## ordered MgSi0.5Ge0.5N2 (Pc)
r2SCAN+D3(BJ) results
electron effective mass m*: 0.31 m_e